Calculated properties

Compound  Functional  Remark  Result
gas-phase ion-pair formation e⁻ + Ni(MeCp)F → Ni(MeCp)⁺ + F⁻ + e⁻  ωB97M-V//ωB97X-D3(BJ)  not checked against measurements; a ground state's spin is unsure  minimum energy thermochemically required for the reaction at 0 K 8.56 eV
the reaction AlH2* + CoCl2* → AlH2Cl* + CoCl* on Al/Co-terminated CoAl(110)  harmonic transition-state theory on RPBE//rev-vdW-DF2  the saddle is only one stage's, and another may be higher; DFT didn't follow the whole path  log10 k$_{fwd}$ (s⁻¹ per site, unit coverages) at 200 °C 13.0; log10 k$_{fwd}$ (s⁻¹ per site, unit coverages) at 300 °C 13.1; log10 k$_{fwd}$ (s⁻¹ per site, unit coverages) at 400 °C 13.1